Q: What does r2SCAN give for Ta₄MnNi (space group #97)?
A: The states at the Fermi level per eV per atom of its element (Ta 5d) is 0.72, the states at the Fermi level per eV per atom of its element (Mn 3d) is 0.73 and the states at the Fermi level per eV per atom of its element (Ni 3d) is 0.40.

Task: estimate the r²SCAN+rVV10 result for SrBi₅O₉ (space group #1).
Answer: states at the Fermi level per eV per atom of its element (Sr 4d) 0.008, states at the Fermi level per eV per atom of its element (Bi 6s) 0.034, states at the Fermi level per eV per atom of its element (Bi 6p) 0.012 and states at the Fermi level per eV per atom of its element (O 2p) 0.043

Q: What does r2SCAN give for Zr6FeRu5 (space group Immm)?
A: The states at the Fermi level per eV per atom of its element (Zr 4d) is 0.27, the states at the Fermi level per eV per atom of its element (Fe 3d) is 0.45 and the states at the Fermi level per eV per atom of its element (Ru 4d) is 0.20.

Task: estimate the r2SCAN result for NiCuAu₄ (space group #12).
Answer: states at the Fermi level per eV per atom of its element (Ni 3d) 0.86, states at the Fermi level per eV per atom of its element (Cu 3d) 0.10 and states at the Fermi level per eV per atom of its element (Au 5d) 0.086

Q: What does r2SCAN give for CaZrFe₄Si₄ (space group #123)?
A: The states at the Fermi level per eV per atom of its element (Ca 3d) is 0.43, the states at the Fermi level per eV per atom of its element (Zr 4d) is 0.51, the states at the Fermi level per eV per atom of its element (Fe 3d) is 0.55 and the states at the Fermi level per eV per atom of its element (Si 3p) is 0.22.

Q: What does r2SCAN give for Sc₄AgAl₃ (space group #139)?
A: The states at the Fermi level per eV per atom of its element (Sc 3d) is 0.90, the states at the Fermi level per eV per atom of its element (Ag 4d) is 0.13 and the states at the Fermi level per eV per atom of its element (Al 3p) is 0.20.

Task: estimate the r2SCAN result for Sc₂MnSn₂ (space group #12).
Answer: states at the Fermi level per eV per atom of its element (Sc 3d) 0.69, states at the Fermi level per eV per atom of its element (Mn 3d) 0.30, states at the Fermi level per eV per atom of its element (Sn 5s) 0.010 and states at the Fermi level per eV per atom of its element (Sn 5p) 0.13

Task: estimate the r²SCAN+rVV10 result for Y₈BiSb₃Te₄ (space group #166).
Answer: states at the Fermi level per eV per atom of its element (Y 4d) 0.63, states at the Fermi level per eV per atom of its element (Bi 6s) 0.004, states at the Fermi level per eV per atom of its element (Bi 6p) 0.097, states at the Fermi level per eV per atom of its element (Sb 5s) 0.005, states at the Fermi level per eV per atom of its element (Sb 5p) 0.076 and states at the Fermi level per eV per atom of its element (Te 5s) 0.005

Q: What does r2SCAN give for U₂NpZrN₄ (space group #10)?
A: The states at the Fermi level per eV per atom of its element (U 6d) is 0.20, the states at the Fermi level per eV per atom of its element (U 5f) is 1.06, the states at the Fermi level per eV per atom of its element (Np 6d) is 0.25, the states at the Fermi level per eV per atom of its element (Np 5f) is 1.15, the states at the Fermi level per eV per atom of its element (Zr 4d) is 0.39 and the states at the Fermi level per eV per atom of its element (N 2p) is 0.034.

Task: estimate the r2SCAN result for Ni2Zn5 (space group P4/mbm).
Answer: states at the Fermi level per eV per atom of its element (Ni 3d) 0.55 and states at the Fermi level per eV per atom of its element (Zn 3d) 0.007

Q: What does r²SCAN+rVV10 give for Rb₃Ag₂MgBr₉ (space group #164)?
A: The states at the Fermi level per eV per atom of its element (Ag 4d) is 0.42 and the states at the Fermi level per eV per atom of its element (Br 4p) is 0.24.

Task: estimate the r2SCAN result for Ba5Rh2O9 (space group P321).
Answer: states at the Fermi level per eV per atom of its element (Ba 5d) 0.063, states at the Fermi level per eV per atom of its element (Rh 4d) 1.57 and states at the Fermi level per eV per atom of its element (O 2p) 0.31

Task: estimate the r2SCAN result for V₄AuInC₂ (space group #187).
Answer: states at the Fermi level per eV per atom of its element (V 3d) 0.97, states at the Fermi level per eV per atom of its element (Au 5d) 0.20, states at the Fermi level per eV per atom of its element (In 5s) 0.007, states at the Fermi level per eV per atom of its element (In 5p) 0.095 and states at the Fermi level per eV per atom of its element (C 2p) 0.041

Q: What does r2SCAN give for ScTi₃ (space group #194)?
A: The states at the Fermi level per eV per atom of its element (Sc 3d) is 0.43 and the states at the Fermi level per eV per atom of its element (Ti 3d) is 0.88.

Q: What does r²SCAN+rVV10 give for CoIrTe₄ (space group #10)?
A: The states at the Fermi level per eV per atom of its element (Co 3d) is 0.54, the states at the Fermi level per eV per atom of its element (Ir 5d) is 0.41, the states at the Fermi level per eV per atom of its element (Te 5s) is 0.012 and the states at the Fermi level per eV per atom of its element (Te 5p) is 0.49.

Q: What does r2SCAN give for Sc₆RuIn₅ (space group #65)?
A: The states at the Fermi level per eV per atom of its element (Sc 3d) is 0.61, the states at the Fermi level per eV per atom of its element (Ru 4d) is 0.49, the states at the Fermi level per eV per atom of its element (In 5s) is 0.026 and the states at the Fermi level per eV per atom of its element (In 5p) is 0.13.